* H adatom on Ru(0001) precovered with 7.5 CO per nm², slab area 1.59 × 10⁻¹⁴ cm² per cell: r2SCAN+rVV10//rev-vdW-DF2 (remark: the same calculation in rev-vdW-DF2 missed its lab check on clean surfaces) formation energy with H2(g) as the reference state -0.60 eV
* monoclinic hafnium dioxide, Ta dopant on a Hf site (TaHf), lowest-energy configuration for each charge state: HSE06 (remark: not checked against measurements) ΔV_rel (q = +1, E_F = E_V) -3.7 Å³, trace of the relaxation volume tensor for q = +1, E_F at the CBM -3.7 Å³, ∂E^f/∂ε_biax, (001) plane, tensile ε > 0, q = +1, E_F = VBM 101 meV/%, strain derivative of the defect formation energy under uniaxial tension along [100], charge state +1, Fermi level at the VBM 59 meV/%
* gas-phase dissociative electron attachment e⁻ + TiCp(OMe) → Ti(OMe) + Cp⁻: r2SCAN-D4//ωB97X-D3(BJ) (remark: not checked against measurements; a ground state's spin is unsure) thermodynamic energy threshold E_thr at 0 K 2.77 eV
* amorphous SiO2 with a methylated surface, used as a model of SiOCH, having 2.8 Si-CH3 and 1.4 OH per square nanometer, reaction O-H* + Mo(NMe2)4 → O-Mo(NMe2)3* + HNMe2 (Mo(NMe2)4 = tetrakis(dimethylamido)molybdenum), 1.45 nm² of surface per supercell: optB88-vdW//r2SCAN+rVV10 (remark: not checked against measurements; its electronic state is in doubt; one patch of a glass that a learned potential made; the slab may have a lower form) reaction energy with the products still adsorbed, referenced to the separated reactants -1.49 eV, ΔE_des (gaseous product) 0.59 eV